{"compound": "In-Ga-Zn oxide (amorphous, 2:3:1 metal atomic ratio)", "system": "Ga atom (neighbours O at 1.87, 1.88 and 1.93 Å; H at 1.53 Å; nearest metal Ga at 3.02 Å; 1.53 Å from the defect) at an O vacancy with one H 3.0 Å away (charge -1; as H on metal; the missing O was bonded to 2 Ga and 1 Zn; the metals nearest to the vacant site are Zn at 1.8 Å, In at 2.0 Å, In at 2.5 Å, Ga at 3.3 Å and Ga at 3.5 Å)", "method": "r2SCAN meta-GGA", "remark": "not checked against measurements; a learned potential made the glass; metals trap two of the electrons, and in HSE06 such forms are almost never as stable as charge +1; includes a lasting rearrangement of the glass; without the cell's charged background, about 0.2 eV higher per unit of positive charge; with the core hole its sign may differ", "initial-state Ga 1s binding energy relative to the average for gallium in the defect-free film [eV]": 0.24, "Ga 1s binding energy shift in the initial-state approximation, relative to the same atom without the defect [eV]": 0.00}
{"compound": "Si-O hydrolysis of SiF₃-OTi(OH)₃ (Ti silicate cluster) aided by H₃PO₄(aq)", "system": "plus 3 explicit H2O, etchant conc. 1 M, proceeding associatively on a path other than the lowest found", "method": "LC-ωPBE-D3(BJ)/SMD//B3LYP-D4", "remark": "this method missed its lab check; the metal has fewer neighbors than in many solids, so may react far more easily than its film; the metal may hold too few waters; forms with a further bridge, which can be much lower, were left out", "ΔG‡(25 °C, largest rise from reactants or any earlier minimum) [kJ/mol]": 57.6}
{"compound": "bare β-Si3N4(0001)", "system": "reaction ZrCp(NMe2)3 → Zr(C5H5)(NMe2)2* + NMe2* (dissociative adsorption), A_cell = 1.50 nm²", "method": "HSE06-D3(BJ)//r2SCAN+rVV10", "remark": "not checked against measurements", "pre-reaction adsorption energy (negative = energetically favorable) [eV]": -6.96, "E(product) − E(separated reactants) [eV]": -6.14}
{"compound": "indium gallium oxide (amorphous, 2 In per 1 Ga)", "system": "O atom (neighbours Ga at 1.84 Å (which has 4 O), In at 2.18 Å (6 O), In at 2.20 Å (5 O); 2.19 Å from the defect) at an O vacancy (charge +2; the missing O was bonded to 2 In and 1 Ga; nearest metals In at 2.0 Å, In at 2.1 Å, Ga at 2.4 Å, In at 2.9 Å and Ga at 3.4 Å)", "method": "LAK ΔSCF on r2SCAN geometries", "remark": "not checked against measurements; a learned potential made the glass; includes a lasting rearrangement of the glass; without the cell's charged background, about 0.2 eV higher per unit of positive charge", "ΔBE(O 1s) relative to the O mean in the defect-free film [eV]": 0.24}
{"compound": "wurtzite AlN", "space_group": "P63mc", "system": "Cd on Al's site, charge +1, spin 1, about C1 symmetry, nucleus: Al with 4 N at 1.87 to 1.91 Å, 1.91 Å from the atom with the most spin", "method": "DD-PBE0 on HSE06 geometries", "remark": "the isotropic part lacks core polarization", "²⁷Al isotropic hyperfine coupling constant [MHz]": -11.1, "b(²⁷Al) = (A∥ − A_iso)/2 [MHz]": 0.48}
{"compound": "surface step Ti(CH₃)Cl₃* + SiCl₃* → Ti(CH₃)Cl₂* + SiCl₄* at the Si-terminated (021) surface of C49-phase TiSi₂ (axes a < c < b)", "method": "harmonic transition-state theory on rev-vdW-DF2", "remark": "this method missed its lab check on barriers; an adsorbed state has a lower form, perhaps behind a barrier; the path may rise further; only an estimate, as no saddle converged; further bonds break past the saddle", "common logarithm of the rate constant of the forward reaction in s⁻¹ per site, at 200 °C and unit coverages": 9.7, "common logarithm of the rate constant of the forward reaction in s⁻¹ per site, at 300 °C and unit coverages": 10.1, "common logarithm of the rate constant of the forward reaction in s⁻¹ per site, at 400 °C and unit coverages": 10.4}
{"compound": "hexagonal La2O3", "space_group": "P-3m1", "system": "Co on La's site, net spin 3 μB at charge -1 and 2 μB at charge -2, in a metastable form at charge -2", "method": "DD-r2SCAN", "remark": "it has rearranged away from the named sites; from an extrapolated curve; such values missed their lab check", "Franck–Condon shift dFC in charge state -2, from the geometry of charge state -1 [eV]": 1.49}
{"compound": "bixbyite In₂O₃", "system": "zinc–fluorine complex (Zn_In–Fᵢ), S = 1/2 center of charge -1 and roughly C1 symmetry, on the In site coordinated by 6 O at 2.18 Å on average", "method": "DD-PBE0 on HSE06 geometries", "net spin magnetization summed over all F sites [electrons]": 0.05, "net spin magnetization summed over all In sites [electrons]": -0.01, "net spin magnetization summed over all O sites [electrons]": 0.96, "net spin magnetization summed over all Zn sites [electrons]": 0.00}
{"compound": "GaN", "system": "manganese–zinc complex (Mn_Ga–Zn_Ga), charge +1, spin 1, about Cs symmetry, nucleus: Zn with 4 N at 1.99 to 2.18 Å, part of the defect, 3.24 Å from the atom with the most spin", "method": "DD-PBE0 on HSE06 geometries", "remark": "the isotropic part lacks core polarization", "⁶⁷Zn isotropic hyperfine interaction A_iso [MHz]": 3.22, "axial hyperfine parameter b(⁶⁷Zn) (where A∥ = a + 2b) [MHz]": 0.30}
{"compound": "dissociation of Rh(cyclo[CCHCHCHCH])(COD)* into Rh(COD)* and cyclo[CCHCHCHCH]* on the Rh(100) surface", "system": "cod: 1,5-cyclooctadiene", "method": "r2SCAN+rVV10//rev-vdW-DF2", "remark": "the same calculation in rev-vdW-DF2 missed its lab check; an adsorbate's ring lies on the surface, and has nearly left its metal", "activation barrier relative to the adsorbed reactant [eV]": 0.69}
{"compound": "hydroxylated m-HfO₂(-111) surface (OH coverage: 2.3 nm⁻² terminal, 2.3 nm⁻² bridging)", "system": "loss peak (mostly the O-H stretch of hydrogen-bonded OH bonded to two Hf) in the infrared difference spectrum (after less before, reacting groups only, field normal to the surface, 20 cm-1 line width) of the step O-H* + Si(nPr)Cl3 → O-Si(nPr)Cl2* + HCl, 1.3 nm² per periodic cell", "method": "r2SCAN+rVV10", "remark": "not checked against measurements; the product may have lower forms", "IIR lost per cell (one line of equal height) [km/mol]": 75}
{"compound": "F adatom on Al(100)", "method": "RPBE", "remark": "not checked against measurements", "adatom adsorption energy E_ads (gas-phase atom as zero, negative if bound) [eV]": -4.904}
{"compound": "Al on Si's site near the interface of SiO2 on Si(001)", "system": "3.6 Å into the Si from interface 1", "method": "HISS", "remark": "one site in one model; shallow levels aren't counted", "equilibrium charge state at EF = E_VBM of Si [e]": 0.00, "most stable charge state for a Fermi level at the Si conduction-band edge [e]": -1}
{"compound": "SiO₂ (nitrided) on SiC (4H polytype, polar planes)", "system": "Si atom (bonded to 2 O at 1.64 to 1.66 Å, 1 N at 1.80 Å and 1 Si at 2.58 Å; 1.5 Å from the defect's centre; 2.6 Å into the amorphous SiO2 from the interface at the Si face (0001) of 4H-SiC) at an O vacancy (charge 0; 3.9 Å into the amorphous SiO2 from the interface at the Si face (0001) of 4H-SiC) in a stack", "method": "HSE06 ΔSCF", "remark": "atoms' shifts narrowly missed their lab check; one small model of the interface; the frozen core made Si's shifts 12% too large in test molecules; includes this model's interface dipole", "Si 2p binding energy shift with respect to the average in the interior of defect-free 4H-SiC [eV]": 1.53}
{"compound": "gas-phase dissociation MnCp(CO)(NH3)⁻ (in loosely held pieces) → MnCp(NH3)⁻ (as loosely held pieces) + CO", "method": "ωB97M-V//ωB97X-D3(BJ)", "remark": "not checked against measurements; spin-contaminated", "reaction energy for dissociation at 0 K [eV]": 0.49}
{"compound": "In-Ga-Zn oxide (amorphous, 1:3:6 metal atomic ratio)", "system": "Ga atom (neighbours O at 1.83, 1.87, 1.88 and 1.93 Å; nearest metal Ga at 2.93 Å; 4.08 Å from the defect) at an O vacancy holding one H (charge 0; as H on metal; the missing O was bonded to 1 Ga and 3 Zn; nearest metals Zn at 1.8 Å, Zn at 2.0 Å, Ga at 2.2 Å, Zn at 2.5 Å and Zn at 3.2 Å)", "method": "LAK on r2SCAN geometries", "remark": "not checked against measurements; a learned potential made the glass; the isotropic part lacks core polarization; this form is never the stable one in HSE06", "isotropic ⁶⁹Ga hyperfine interaction A_iso [MHz]": 143, "⁶⁹Ga hyperfine tensor eigenvalue closest to zero [MHz]": 133, "principal ⁶⁹Ga hyperfine coupling constant of intermediate magnitude [MHz]": 134, "⁶⁹Ga hyperfine coupling Azz (largest-magnitude principal value) [MHz]": 162}
{"compound": "F-decorated O vacancy near the interface of amorphous HfO₂ on amorphous SiO₂", "system": "depth in a-SiO₂ = 5.5 Å, relative to interface 1", "method": "HSE06 hybrid DFT", "remark": "one site in one model; shallow levels aren't counted", "lowest-formation-energy charge state with the Fermi level at the valence band edge of amorphous HfO₂ [e]": 1, "stable charge q with the Fermi energy at the amorphous HfO₂ conduction-band edge [e]": -1}
{"compound": "(2×1)-reconstructed Si(100) carrying one Cl on every dimer atom", "system": "etch step (*Si)2(*SiCl)SiCl + Br(g) → Si-Br-Si, with the radical bridging the two atoms whose bond has parted (Br• breaking the Si-Si dimer bond), 1.18 nm² slab cell", "method": "RPBE//r2SCAN+rVV10", "remark": "not checked against measurements; its electronic state is in doubt; other bonds change too; without the halogen atom's spin-orbit coupling", "energy of the product relative to the separated reactants [eV]": 0.05}
{"compound": "cubic ordered Ga₀.₂₅Al₀.₇₅P", "space_group": "P-43m, no. 215", "system": "rhenium atom occupying a gallium lattice site, ordered alloy", "method": "HSE06 hybrid DFT", "nearest-neighbour distance dNN of Re (neighbour: P), charge -1 [Å]": 2.31, "off-center distance of the Re dopant, charge state -1 [Å]": 0.07}
{"compound": "zinc-blende Si₀.₅Ge₀.₅", "system": "boron–vacancy complex (B_Si–Va_Si), ordered alloy, total magnetic moment 1 μB for q = -2 and 0 μB for q = -3", "method": "DD-r2SCAN", "remark": "the spin is unsure; the same atoms are lower as another defect; the pair isn't bound at some charges", "E(-2/-3) - E_VBM [eV]": 1.09, "E_CBM - E(-2/-3) [eV]": 0.01}
{"compound": "orthorhombic ordered Mg₀.₅Zn₀.₅O", "space_group": "Pmc2₁, no. 26", "system": "cadmium atom occupying a zinc lattice site, ordered alloy", "method": "r2SCAN meta-GGA", "Bader charge of the Cd atom in charge state 0 [e]": 1.17}
{"compound": "the reaction Ru(cymene)(tmm)* → Ru(cymene)* + tmm* on Ru(0001) precovered with 5.0 H per nm²", "system": "1.59 nm² cell, cymene: p-cymene, tmm: trimethylenemethane", "method": "harmonic transition-state theory on r2SCAN+rVV10//rev-vdW-DF2", "remark": "the same calculation in rev-vdW-DF2 missed its lab check on clean surfaces' barriers; the search may have missed a lower arrangement of the layer; any barrier to entering the layer is left out; DFT didn't follow the whole path; may be too fast, as any rise to the separated fragments isn't counted", "log10 of the reactive sticking coefficient at 300 °C, neglecting site blocking by the layer": 0.0}
{"compound": "strontium-doped Hf₀.₅Zr₀.₅O₂, antipolar orthorhombic phase (Pbca), 6.25% of cation sites doped, 3.12% of oxygen sites vacant as compensation", "system": "Hf₁₅Zr₁₅Sr₂O₆₂ SQS supercell, one configuration, matched to the polar phase's (111) plane at 0% biaxial strain, own lowest-energy orientation", "method": "DFT (PBEsol)", "remark": "not checked against measurements", "energy above the polar Pca2_1 film [meV per formula unit]": -18.5}
{"compound": "GaP", "system": "chromium atom occupying a gallium lattice site, charge -2, spin 5/2, about Td symmetry, nucleus: Cr with 4 P at 2.40 Å, part of the defect and with the most spin", "method": "HSE06 hybrid DFT", "net spin within the atom's Voronoi cell [electrons]": 4.261, "l = 0 projected spin population in the atom's PAW sphere [electrons]": 0.039, "p contribution to the site's PAW-sphere spin magnetisation [electrons]": 0.076, "d-orbital spin population in the atom's PAW sphere [electrons]": 3.744}